Relaxed structures from a DFT study of Si2H6 adsorbed on Si-terminated NbSi2(10-12) precovered with 16.9 Nb per nm²

They can include metastable forms and reference structures, such as a clean host or a free molecule. Learned potentials proposed many of the starting structures, and made any amorphous part.

A slab (H6Nb53Si62), relaxed in rev-vdW-DF2 with the first 45 atoms held:
121
Lattice="14.3393 0 0 -4.658 10.7008 0 0 0 27.5" pbc="T T F"
Si 10.837 1.617 6
Si 6.56 2.243 6.037
Si -0.275 5.184 6
Si 9.787 5.81 6.037
Si 2.952 8.751 6
Si -1.325 9.377 6.037
Si 13.782 0.504 6.487
Si 2.67 4.071 6.487
Si 5.897 7.638 6.487
Nb 8.364 0.541 6.881
Si 4.105 1.081 6.863
Nb 11.592 4.108 6.881
Si 7.332 4.648 6.863
Nb 0.479 7.674 6.881
Si 10.559 8.215 6.863
Nb 0.284 2.986 7.313
Nb 3.511 6.553 7.313
Nb 6.738 10.12 7.313
Nb 1.702 0.082 7.744
Nb 4.929 3.648 7.744
Nb 8.156 7.215 7.744
Si 9.119 3.031 7.763
Si -1.993 6.598 7.763
Si 1.234 10.165 7.763
Si 12.238 1.901 8.138
Si 1.126 5.468 8.138
Si 4.353 9.035 8.138
Si 6.803 2.023 8.588
Si 2.526 2.649 8.626
Si 10.03 5.59 8.588
Si 5.753 6.216 8.626
Si -1.082 9.157 8.588
Si 8.981 9.783 8.626
Si 9.748 0.911 9.076
Si -1.364 4.478 9.076
Si 1.863 8.045 9.076
Nb 4.331 0.947 9.47
Si 0.071 1.487 9.451
Nb 7.558 4.514 9.47
Si 3.298 5.054 9.451
Nb 10.785 8.081 9.47
Si 6.525 8.621 9.451
Nb 10.589 3.393 9.901
Nb -0.523 6.96 9.901
Nb 2.704 10.526 9.901
Nb 12.006 0.484 10.341
Si 5.073 3.436 10.358
Nb 0.893 4.033 10.371
Si 8.289 6.989 10.361
Nb 4.12 7.604 10.35
Si -2.805 10.566 10.367
Si 8.204 2.308 10.694
Si 11.422 5.87 10.694
Si 0.325 9.427 10.682
Si 9.218 9.545 11.149
Si 2.774 2.408 11.212
Si 12.834 3.016 11.205
Si 5.998 5.986 11.245
Si 1.751 6.564 11.213
Si 4.985 10.139 11.164
Si 5.754 1.268 11.589
Si 8.926 4.834 11.648
Si -2.157 8.399 11.645
Si 10.338 1.933 12.014
Si -0.8 5.522 12.042
Si 2.443 9.066 12.026
Nb 0.295 1.341 12.127
Nb 6.766 8.462 12.144
Nb 3.556 4.902 12.178
Nb 3.409 0.174 12.438
Nb 9.824 7.307 12.42
Nb 6.606 3.707 12.462
Nb 8.033 0.806 12.778
Nb 11.198 4.445 12.821
Nb 0.117 8.006 12.816
Si 4.342 7.526 12.947
Si 12.086 0.274 12.952
Si 1.02 3.861 12.976
Si 9.975 9.744 13.439
Si 3.78 2.611 13.507
Si 6.648 6.274 13.746
Si 12.826 2.81 13.779
Si 1.749 6.375 13.804
Si 5.171 10.055 13.828
Nb 5.811 1.069 14.215
Nb 8.775 4.864 14.316
Nb -2.277 8.376 14.309
Nb 10.425 1.914 14.572
Nb -0.736 5.418 14.577
Nb 2.563 8.967 14.568
Nb 1.96 0.508 14.725
Si 7.768 2.593 14.666
Si 10.866 6.248 14.709
Si -0.209 9.765 14.734
Nb 8.544 7.954 14.795
Nb 5.469 4.022 14.956
Nb 13.357 0.647 15.133
Nb 2.458 4.256 15.094
Nb 3.876 6.363 15.187
Nb 0.422 2.781 15.362
Nb 5.618 8.161 15.398
Nb 11.479 4.066 15.943
Nb 0.506 7.567 15.925
Nb 8.344 0.41 15.958
Nb 3.978 1.648 16.124
Nb 6.645 10.362 16.235
Nb 7.053 5.715 16.41
H 10.038 1.383 16.568
Nb 9.018 3.414 16.749
Nb -1.904 6.736 16.748
Nb -1.615 9.444 16.845
Nb 6.316 2.276 16.93
Nb 1.174 10.172 16.855
Nb 9.561 6.391 16.958
Si 7.661 8.225 17.194
H 8.384 5.048 17.848
H 8.864 7.81 18.226
Si 6.825 10.237 18.954
H 12.221 0.777 19.379
H 5.425 10.322 19.495
H 7.443 9.156 19.805

A slab (H6Nb53Si62), relaxed in rev-vdW-DF2 with the first 45 atoms held:
121
Lattice="14.3393 0 0 -4.658 10.7008 0 0 0 27.5" pbc="T T F"
Si 10.837 1.617 6
Si 6.56 2.243 6.037
Si -0.275 5.184 6
Si 9.787 5.81 6.037
Si 2.952 8.751 6
Si -1.325 9.377 6.037
Si 13.782 0.504 6.487
Si 2.67 4.071 6.487
Si 5.897 7.638 6.487
Nb 8.364 0.541 6.881
Si 4.105 1.081 6.863
Nb 11.592 4.108 6.881
Si 7.332 4.648 6.863
Nb 0.479 7.674 6.881
Si 10.559 8.215 6.863
Nb 0.284 2.986 7.313
Nb 3.511 6.553 7.313
Nb 6.738 10.12 7.313
Nb 1.702 0.082 7.744
Nb 4.929 3.648 7.744
Nb 8.156 7.215 7.744
Si 9.119 3.031 7.763
Si -1.993 6.598 7.763
Si 1.234 10.165 7.763
Si 12.238 1.901 8.138
Si 1.126 5.468 8.138
Si 4.353 9.035 8.138
Si 6.803 2.023 8.588
Si 2.526 2.649 8.626
Si 10.03 5.59 8.588
Si 5.753 6.216 8.626
Si -1.082 9.157 8.588
Si 8.981 9.783 8.626
Si 9.748 0.911 9.076
Si -1.364 4.478 9.076
Si 1.863 8.045 9.076
Nb 4.331 0.947 9.47
Si 0.071 1.487 9.451
Nb 7.558 4.514 9.47
Si 3.298 5.054 9.451
Nb 10.785 8.081 9.47
Si 6.525 8.621 9.451
Nb 10.589 3.393 9.901
Nb -0.523 6.96 9.901
Nb 2.704 10.526 9.901
Nb 12.004 0.478 10.316
Nb 0.903 4.036 10.345
Nb 4.123 7.597 10.35
Si 5.078 3.427 10.364
Si 8.301 6.984 10.361
Si -2.783 10.56 10.378
Si 8.205 2.311 10.701
Si 11.407 5.871 10.739
Si 0.279 9.445 10.735
Si 4.997 10.132 11.144
Si 2.774 2.409 11.231
Si 12.831 3.038 11.191
Si 6.016 5.984 11.24
Si 1.744 6.566 11.209
Si 9.22 9.542 11.174
Si 5.728 1.245 11.608
Si 8.962 4.821 11.653
Si -2.196 8.4 11.7
Nb 0.28 1.361 12.011
Si 10.362 1.917 12.015
Si -0.786 5.475 12.009
Si 2.426 9.06 12.032
Nb 6.791 8.472 12.125
Nb 3.588 4.935 12.159
Nb 6.612 3.705 12.478
Nb 9.781 7.309 12.463
Nb 3.284 0.203 12.596
Nb 8.058 0.776 12.759
Nb 0.093 7.962 12.829
Si 12.138 0.317 12.892
Nb 11.253 4.358 12.862
Si 4.345 7.525 12.939
Si 1.007 3.824 12.953
Si -4.229 9.863 13.443
Si 3.842 2.672 13.497
Si 6.741 6.266 13.707
Si 1.764 6.326 13.781
Si 5.277 10.1 13.826
Si 13.074 2.817 14.003
Nb 5.855 1.06 14.198
Nb 8.841 4.858 14.305
Nb -2.282 8.481 14.386
Nb 1.399 1.551 14.604
Nb 10.497 1.923 14.567
Si 7.834 2.567 14.625
Nb -0.71 5.425 14.566
Nb 2.604 8.947 14.569
Si 10.932 6.265 14.68
Si -0.112 9.722 14.753
Nb 8.529 8.035 14.886
Nb 5.542 4.033 15.041
Nb 2.29 4.175 15.134
Nb 13.288 0.518 15.161
Nb 3.904 6.318 15.154
Nb 5.672 8.138 15.259
Nb 8.414 0.375 15.931
Nb 3.838 1.447 15.873
Nb 0.538 7.484 15.927
Nb 11.453 4.051 16.005
Nb 6.651 10.317 16.25
Nb 0.01 3.384 16.284
Nb 7.187 5.795 16.369
Nb 8.96 3.336 16.747
Nb 6.316 2.153 16.834
Nb -1.879 6.717 16.847
Nb 9.586 6.204 16.904
Nb -1.674 9.552 16.872
Nb 1.203 10.082 16.959
Si -0.048 8.094 18.461
H -2.874 10.079 18.47
H -1.268 6.676 18.627
H 1.129 9.454 18.75
Si -1.855 9.434 19.491
H 0.324 7.663 19.852
H -2.71 8.559 20.35
H -1.343 10.565 20.326

A slab (H6Nb53Si62), relaxed in rev-vdW-DF2 with the first 45 atoms held:
121
Lattice="14.3393 0 0 -4.658 10.7008 0 0 0 27.5" pbc="T T F"
Si 10.837 1.617 6
Si 6.56 2.243 6.037
Si -0.275 5.184 6
Si 9.787 5.81 6.037
Si 2.952 8.751 6
Si -1.325 9.377 6.037
Si 13.782 0.504 6.487
Si 2.67 4.071 6.487
Si 5.897 7.638 6.487
Nb 8.364 0.541 6.881
Si 4.105 1.081 6.863
Nb 11.592 4.108 6.881
Si 7.332 4.648 6.863
Nb 0.479 7.674 6.881
Si 10.559 8.215 6.863
Nb 0.284 2.986 7.313
Nb 3.511 6.553 7.313
Nb 6.738 10.12 7.313
Nb 1.702 0.082 7.744
Nb 4.929 3.648 7.744
Nb 8.156 7.215 7.744
Si 9.119 3.031 7.763
Si -1.993 6.598 7.763
Si 1.234 10.165 7.763
Si 12.238 1.901 8.138
Si 1.126 5.468 8.138
Si 4.353 9.035 8.138
Si 6.803 2.023 8.588
Si 2.526 2.649 8.626
Si 10.03 5.59 8.588
Si 5.753 6.216 8.626
Si -1.082 9.157 8.588
Si 8.981 9.783 8.626
Si 9.748 0.911 9.076
Si -1.364 4.478 9.076
Si 1.863 8.045 9.076
Nb 4.331 0.947 9.47
Si 0.071 1.487 9.451
Nb 7.558 4.514 9.47
Si 3.298 5.054 9.451
Nb 10.785 8.081 9.47
Si 6.525 8.621 9.451
Nb 10.589 3.393 9.901
Nb -0.523 6.96 9.901
Nb 2.704 10.526 9.901
Si -2.808 10.551 10.345
Nb 12.012 0.472 10.359
Si 5.085 3.43 10.359
Nb 0.896 4.032 10.354
Si 8.299 6.996 10.353
Nb 4.129 7.601 10.365
Si 8.196 2.307 10.694
Si 11.409 5.876 10.697
Si 0.304 9.44 10.695
Si 2.785 2.418 11.222
Si 12.849 3.009 11.179
Si 6.007 5.987 11.242
Si 1.746 6.56 11.162
Si 9.231 9.532 11.203
Si 4.972 10.147 11.184
Si 8.954 4.832 11.636
Si 5.706 1.254 11.657
Si -2.193 8.382 11.676
Si 10.324 1.934 12.024
Si -0.799 5.497 12.005
Si 2.438 9.068 12.011
Nb 0.308 1.343 12.107
Nb 3.538 4.908 12.149
Nb 6.783 8.488 12.13
Nb 6.618 3.734 12.447
Nb 3.339 0.171 12.454
Nb 9.776 7.29 12.476
Nb 7.992 0.843 12.794
Nb 11.232 4.408 12.803
Nb 0.096 7.965 12.777
Si 12.143 0.33 12.96
Si 0.995 3.853 12.964
Si 4.293 7.46 12.974
Si -3.988 9.848 13.424
Si 3.783 2.71 13.569
Si 7.088 6.353 13.595
Si 1.757 6.35 13.678
Si 12.914 2.812 13.769
Si 5.038 10.002 13.755
Nb 5.701 1.214 14.35
Nb 8.938 4.771 14.314
Nb -2.166 8.329 14.384
Nb -0.703 5.418 14.531
Nb 2.503 8.98 14.532
Nb 10.482 1.892 14.572
Si 7.768 2.616 14.686
Si 10.977 6.188 14.697
Si -0.091 9.711 14.669
Nb 2.383 0.749 14.945
Nb 5.521 4.356 14.863
Nb 13.647 0.662 15.047
Nb 8.875 7.95 14.992
Nb 2.296 4.286 15.138
Nb 5.67 7.983 15.154
Nb 3.684 6.419 15.327
Nb 6.924 10.109 15.495
Nb 0.362 2.877 15.576
Nb 0.672 7.499 15.942
Nb 8.387 0.423 15.962
Nb 11.612 4.007 15.953
Nb 4.014 2.233 16.326
Nb 7.244 5.758 16.312
H 10.148 1.29 16.473
H 2.104 5.879 16.485
Nb 9.171 3.224 16.815
Nb -1.819 6.601 16.759
Nb -1.542 9.307 16.806
Nb 9.688 6.026 16.941
Si 3.672 8.625 16.934
Nb 1.121 10.291 16.884
Nb 6.489 2.571 16.96
Si 7.625 0.716 18.441
H 3.382 8.255 18.37
H 1.716 10.407 18.76
H 7.05 2.191 18.85
H 8.329 0.449 19.736

A slab (H6Nb53Si62), relaxed in rev-vdW-DF2 with the first 45 atoms held:
121
Lattice="14.3393 0 0 -4.658 10.7008 0 0 0 27.5" pbc="T T F"
Si 10.837 1.617 6
Si 6.56 2.243 6.037
Si -0.275 5.184 6
Si 9.787 5.81 6.037
Si 2.952 8.751 6
Si -1.325 9.377 6.037
Si 13.782 0.504 6.487
Si 2.67 4.071 6.487
Si 5.897 7.638 6.487
Nb 8.364 0.541 6.881
Si 4.105 1.081 6.863
Nb 11.592 4.108 6.881
Si 7.332 4.648 6.863
Nb 0.479 7.674 6.881
Si 10.559 8.215 6.863
Nb 0.284 2.986 7.313
Nb 3.511 6.553 7.313
Nb 6.738 10.12 7.313
Nb 1.702 0.082 7.744
Nb 4.929 3.648 7.744
Nb 8.156 7.215 7.744
Si 9.119 3.031 7.763
Si -1.993 6.598 7.763
Si 1.234 10.165 7.763
Si 12.238 1.901 8.138
Si 1.126 5.468 8.138
Si 4.353 9.035 8.138
Si 6.803 2.023 8.588
Si 2.526 2.649 8.626
Si 10.03 5.59 8.588
Si 5.753 6.216 8.626
Si -1.082 9.157 8.588
Si 8.981 9.783 8.626
Si 9.748 0.911 9.076
Si -1.364 4.478 9.076
Si 1.863 8.045 9.076
Nb 4.331 0.947 9.47
Si 0.071 1.487 9.451
Nb 7.558 4.514 9.47
Si 3.298 5.054 9.451
Nb 10.785 8.081 9.47
Si 6.525 8.621 9.451
Nb 10.589 3.393 9.901
Nb -0.523 6.96 9.901
Nb 2.704 10.526 9.901
Nb 12.008 0.467 10.336
Nb 0.903 4.019 10.314
Nb 4.119 7.601 10.33
Si 5.082 3.419 10.373
Si 8.33 7.003 10.376
Si -2.782 10.563 10.382
Si 8.199 2.307 10.715
Si 11.381 5.872 10.741
Si 0.276 9.453 10.719
Si 1.776 6.53 11.148
Si 2.787 2.416 11.245
Si 12.83 3.002 11.17
Si 6.022 5.991 11.214
Si 4.975 10.157 11.158
Si 9.237 9.559 11.259
Si 5.684 1.233 11.676
Si 8.965 4.835 11.662
Si -2.213 8.402 11.709
Si -0.805 5.409 11.937
Nb 0.3 1.368 12.024
Si 10.353 1.869 12.002
Si 2.425 9.044 12.008
Nb 6.777 8.48 12.1
Nb 3.61 4.947 12.159
Nb 6.62 3.724 12.472
Nb 9.797 7.32 12.531
Nb 3.25 0.199 12.649
Nb 0.085 7.859 12.705
Nb 7.99 0.786 12.775
Nb 11.263 4.308 12.835
Si 1.062 3.877 12.883
Si 4.355 7.547 12.903
Si 12.183 0.212 12.984
Si 3.708 2.713 13.63
Si -3.959 10 13.623
Si 6.723 6.315 13.66
Si 1.833 6.418 13.718
Si 5.257 10.142 13.763
Si -1.236 2.836 14.008
Nb 8.832 4.939 14.315
Nb 5.703 1.216 14.355
Nb -2.106 8.362 14.416
Si 0.141 9.611 14.443
Nb -0.606 5.444 14.458
Nb 2.643 8.951 14.545
Nb 10.505 1.915 14.551
Si 7.861 2.597 14.6
Si 11.094 6.17 14.628
Nb 1.341 1.842 14.67
Nb 8.341 8.347 14.659
Nb 5.561 4.106 14.969
Nb 3.931 6.355 15.136
Nb 13.283 0.614 15.241
Nb 2.206 4.348 15.158
Nb 5.624 8.204 15.228
Nb 3.026 0.034 15.839
Nb 8.453 0.387 15.89
Nb 0.559 7.509 15.892
Nb 11.53 3.998 15.984
Nb 7.164 5.926 16.269
Nb 6.692 10.311 16.258
Nb 3.847 2.297 16.392
Nb -0.082 3.659 16.416
Nb 1.029 10.416 16.728
Nb 8.956 3.45 16.773
Nb -1.723 6.412 16.8
Nb 9.687 6.435 16.827
Nb 6.578 2.244 16.998
H 9.645 7.864 18.102
H 8.648 3.381 18.666
H -1.757 6.294 18.784
Si 11.055 7.053 18.759
Si 9.474 4.896 18.971
H 10.584 4.303 19.8
H 8.459 5.327 19.997
H -3.236 7.72 20.094

A slab (Nb53Si60), relaxed in rev-vdW-DF2 with the first 45 atoms held:
113
Lattice="14.3393 0 0 -4.658 10.7008 0 0 0 27.5" pbc="T T F"
Si 10.837 1.617 6
Si 6.56 2.243 6.037
Si -0.275 5.184 6
Si 9.787 5.81 6.037
Si 2.952 8.751 6
Si -1.325 9.377 6.037
Si 13.782 0.504 6.487
Si 2.67 4.071 6.487
Si 5.897 7.638 6.487
Nb 8.364 0.541 6.881
Si 4.105 1.081 6.863
Nb 11.592 4.108 6.881
Si 7.332 4.648 6.863
Nb 0.479 7.674 6.881
Si 10.559 8.215 6.863
Nb 0.284 2.986 7.313
Nb 3.511 6.553 7.313
Nb 6.738 10.12 7.313
Nb 1.702 0.082 7.744
Nb 4.929 3.648 7.744
Nb 8.156 7.215 7.744
Si 9.119 3.031 7.763
Si -1.993 6.598 7.763
Si 1.234 10.165 7.763
Si 12.238 1.901 8.138
Si 1.126 5.468 8.138
Si 4.353 9.035 8.138
Si 6.803 2.023 8.588
Si 2.526 2.649 8.626
Si 10.03 5.59 8.588
Si 5.753 6.216 8.626
Si -1.082 9.157 8.588
Si 8.981 9.783 8.626
Si 9.748 0.911 9.076
Si -1.364 4.478 9.076
Si 1.863 8.045 9.076
Nb 4.331 0.947 9.47
Si 0.071 1.487 9.451
Nb 7.558 4.514 9.47
Si 3.298 5.054 9.451
Nb 10.785 8.081 9.47
Si 6.525 8.621 9.451
Nb 10.589 3.393 9.901
Nb -0.523 6.96 9.901
Nb 2.704 10.526 9.901
Nb 12.003 0.476 10.317
Nb 0.902 4.035 10.341
Nb 4.124 7.596 10.348
Si 5.081 3.428 10.364
Si 8.301 6.984 10.362
Si -2.782 10.554 10.382
Si 8.204 2.312 10.7
Si 11.403 5.876 10.739
Si 0.278 9.444 10.736
Si 4.994 10.132 11.146
Si 2.774 2.406 11.231
Si 12.828 3.035 11.193
Si 6.016 5.982 11.239
Si 1.746 6.563 11.204
Si 9.222 9.541 11.179
Si 5.726 1.245 11.606
Si 8.961 4.824 11.652
Si -2.198 8.405 11.732
Nb 0.278 1.358 12.01
Si 10.358 1.92 12.015
Si -0.787 5.468 11.999
Si 2.426 9.061 12.027
Nb 6.789 8.466 12.124
Nb 3.588 4.935 12.157
Nb 6.615 3.703 12.48
Nb 9.783 7.311 12.462
Nb 3.29 0.204 12.602
Nb 8.055 0.781 12.759
Nb 0.095 7.96 12.831
Si 12.135 0.311 12.888
Si 1.024 3.823 12.939
Nb 11.252 4.364 12.862
Si 4.345 7.524 12.932
Si 3.829 2.667 13.502
Si -4.215 9.856 13.459
Si 6.714 6.251 13.709
Si 1.767 6.319 13.761
Si 5.274 10.093 13.81
Si 13.064 2.818 14.003
Nb 5.839 1.049 14.192
Nb 8.825 4.85 14.303
Nb -2.262 8.49 14.482
Nb 1.365 1.582 14.573
Nb 10.495 1.916 14.568
Si 7.814 2.564 14.639
Nb -0.721 5.449 14.551
Nb 2.6 8.941 14.564
Si 10.919 6.275 14.671
Si -0.075 9.682 14.756
Nb 8.506 8.021 14.867
Nb 5.509 4.029 15.038
Nb 2.269 4.178 15.148
Nb 3.894 6.317 15.148
Nb 13.265 0.517 15.153
Nb 5.657 8.135 15.259
Nb 8.44 0.373 15.914
Nb 3.811 1.407 15.864
Nb 11.44 4.05 15.983
Nb 0.587 7.447 15.95
Nb 6.638 10.314 16.244
Nb -0.012 3.422 16.281
Nb 7.171 5.781 16.367
Nb 6.266 2.129 16.822
Nb 8.961 3.331 16.753
Nb -1.864 6.636 16.764
Nb 9.573 6.206 16.891
Nb 1.283 10.09 16.881
Nb -1.36 9.32 16.951
